DFT results

Calculations on HfSnPtSe6 (R3) (at 1.5 GPa) with HSE06+D3(BJ) yield a calculated smallest direct gap of 1.635 eV.
Calculations on CrAg3S4 (P-43m) with HSE06 yield a net magnetic moment of 0.25 μB per atom.
Calculations on Ba2CrSbO6 (Fm-3m) with HSE06 yield a lowest optical phonon at the zone centre (negative if imaginary) of 131.1 cm⁻¹.
With HSE06, we obtain for SrMgS2 (P4/mmm) a mean electron effective mass of 0.21 electron masses.
Calculations on MnAu2Ga (Fm-3m) (on the lattice of MnCu2Ga) with r2SCAN (remark: without LO-TO splitting) yield a highest zone-center phonon frequency of 278 cm⁻¹.
Calculations on CaIrAl4Si2 (P4/mmm) with r2SCAN yield a resistivity from phonons at 300 K (in the basal plane) of 24.90 μΩ cm, a resistivity from phonons at 300 K (along c) of 44.52 μΩ cm, an electron-phonon coupling constant λ of 0.287 and an electrons' mean free path at 300 K of 11.83 nm.
Calculations on MgZn2Se3 (Cmc2_1) with HSE06 yield a calculated band gap of 2.94 eV.
Calculations on Mg4HgSSe4 (R3m) with HSE06 yield a density of 4.088 g/cm³, a mean distance to the nearest neighbour of 2.552 Å, a lattice constant a of 4.206 Å, a lattice constant c of 51.37 Å and a mean distance from the Mg site to its 4 nearest neighbours of 2.558 Å.
With LDA, we obtain for ZrGe (Cmcm) (-3% biaxial strain in the (001) plane) a lowest optical phonon at the zone centre (negative if imaginary) of 110.4 cm⁻¹.
Calculations on Cu2B2Te3S (C2) with HSE06 yield a calculated smallest direct gap of 1.627 eV and a hole mass (harmonic mean over directions) of 0.236 m_e.
With PBEsol, we obtain for MnIr3 (P4/mmm) (remark: not the ground state) a density of 19.53 g/cm³, a mean distance to the nearest neighbour of 2.666 Å, a lattice constant a of 3.771 Å, a lattice constant c of 3.776 Å and a mean distance from the Mn site to its 12 nearest neighbours of 2.668 Å.
With SOGGA, we obtain for AgPt (P4/nmm) a density of states within about 0.2 eV of the Fermi level of 0.876 states/eV per atom, a mean Fermi velocity of 4.061 10⁵ m/s, a Drude plasma energy (mean over directions) of 6.109 eV, a Drude plasma energy (in the basal plane) of 6.822 eV, a Drude plasma energy (along c) of 4.347 eV and a resistivity times mean free path, ρλ (mean over directions) of 8.038 10⁻¹⁶ Ω m².
Calculations on Zn5Se3STe (Cm) (-1% biaxial strain in the (001) plane) with r2SCAN0 yield a calculated band gap of 2.92 eV.
Calculations on Na2CdGeS4 (I-4) with r2SCAN (remark: doubtful) yield a hole mass (harmonic mean over directions) of 1.357 m_e.
With r2SCAN, we obtain for K2BaCdBiSb (I212121) a hole mass (harmonic mean over directions) of 1.628 m_e, a shear modulus (Hill average) of 7.56 GPa, a Young's modulus (Hill average) of 19.92 GPa, a Poisson's ratio (Hill average) of 0.317 and a longitudinal speed of sound in a polycrystal of 2.503 km/s.
With r2SCAN, we obtain for Rb2LiAlF6 (P-3m1) a formation energy of -3.45 eV per atom.
With optB86b-vdW, we obtain for Hg6S2Te3Se (P1) (remark: doubtful: it includes the strain energy of another functional's geometry) a formation energy of -0.11 eV per atom.
With HISS, we obtain for CuPdAg4 (C2/m) a lowest optical phonon at the zone centre (negative if imaginary) of 72.04 cm⁻¹.
With HSE06+D3, we obtain for Hg2Te2SeS3 (Cm) (remark: doubtful: the cell and its end members may not have kept one structure) an energy of mixing from HgTeSe2 and HgTeS2 in the C2/m structure of 3.714 meV/atom.
With r2SCAN, we obtain for coesite (SiO2) (+1% biaxial strain in the (010) plane, other dimensions held) a lowest optical phonon at the zone centre (negative if imaginary) of 75.03 cm⁻¹, a mean electronic relative permittivity of 2.524 and a long-wavelength refractive index (mean over directions) of 1.589. Experimentally, unstrained SiO2 (coesite, monoclinic, C2/c) has a refractive index of 1.599 (at 589 nm). Experimentally, unstrained SiO2 (phase not stated) has an electronic permittivity of 2.3 (square of refractive index).
Calculations on B2NP (R3m) (+1.5% biaxial strain in the (0001) plane) with r2SCAN yield an energy relative to the unstrained cell of 6.432 meV/atom and a mean in-plane stress, positive in tension of 7.629 GPa.
Calculations on Hf3WN4 (Cmmm) with r2SCAN yield a density of 14.36 g/cm³, a mean distance to the nearest neighbour of 2.220 Å, a lattice constant a of 6.294 Å, a lattice constant b of 8.952 Å, a lattice constant c of 3.183 Å and a mean distance from the W site to its 6 nearest neighbours of 2.266 Å.
With SevenNet-0 (machine-learned potential), we obtain for CuInSi2O6 (R32) an elastic Debye temperature of 663.0 K.
With PBEsol, we obtain for In2Ga3As5 (Imm2) a volume of 24.8 Å³ per atom.